{"formula": "AuCdSn2", "sg": "P-6m2", "case": "+1.2% uniaxial strain along [11-20]", "xc": "DFT (PBE)", "cell volume per atom [Å3/atom]": 25.9}